formula & space group & system & method & remark & net magnetic moment μ [μ_B/atom] \\
\hline
Ni$_7$Cu$_2$ & P$\bar{6}$2m, no. 189 & (10$\bar{1}$0) facet, 5.9 Å film & r2SCAN & - & 0.59 \\
Co$_3$Ga$_2$ & P4/mmm, no. 123 & (110) facet, 4.0 Å film & r2SCAN & - & 1.00 \\
M-type GdTaO4 & C2/c & (110) surface, 14.4 Å film & r2SCAN & - & 1.17 \\
MgSc$_2$Co & P4/mmm, no. 123 & (110) facet, 8.8 Å film & PBEsol & - & 0.00 \\
ScCoH$_3$ & Cmcm, no. 63 & (100) facet, 5.2 Å film & HSE06 & - & 0.33 \\
CrIr$_5$ & P4/mmm, no. 123 & (110) facet, 5.7 Å film & EV93 & - & 0.33 \\
Fe$_2$PtPd & P4/mmm, no. 123 & (110) facet, 3.8 Å film & HSE06 & doubtful: the run may have ended in a false, metastable or unconverged electronic or spin state & 1.90 \\
Hf3Cr2N5 & I4/mmm & - & PBEsol & - & 0.52 \\
HfFeGe & I4/mmm, no. 139 & - & OFR2 & - & 0.57 \\
VSnSSe$_3$ & Pm, no. 6 & isolated sheet, 1 layer & r2SCAN & - & 0.18 \\
Ni$_2$Ge$_3$O$_8$ & C2/m, no. 12 & (110) facet, 9.8 Å film & vdW-DF2 & - & 0.31 \\
ScMn2Ga4 & I4/mmm & (101) surface, 11.9 Å film & PBEsol & - & 0.59 \\
Ca$_2$VO$_4$ & - & (010) slab, about 14 Å thick (on the ordered crystal's own axes), with Pb for the outermost Ca & BEEF-vdW & - & 0.14 \\
HfCrAl4 & Pmma & - & r2SCAN & - & 0.27 \\
Fe$_2$Ir$_3$Zn & P4/mmm, no. 123 & (101) facet, 5.2 Å film & r2SCAN & - & 1.27 \\
ZrVSe$_4$ & P2/m, no. 10 & isolated sheet, 1 layer & LDA & - & 0.18 \\